According to r2SCAN+rVV10, tetragonal (P42/nmc) Hf0.5Zr0.5O2 with uncompensated vacancies on 4.69% of the O sites (stress-free, one quasi-random Hf16Zr16O61 cell) has a mean Hf charge state from Bader partitioning, positive for electron loss of 2.73 e, a mean Zr charge state from Bader partitioning, positive for electron loss of 2.48 e and a mean O charge state from Bader partitioning, positive for electron loss of -1.37 e.
According to r2SCAN+rVV10, ferroelectric orthorhombic (Pca2_1) HfO2 with 3.12% uncompensated oxygen vacancies (per O site) (Hf32O62 supercell, 0% biaxial strain in the (001) film plane) has a mean Hf charge state from Bader partitioning, positive for electron loss of 2.65 e and a mean O charge state from Bader partitioning, positive for electron loss of -1.37 e.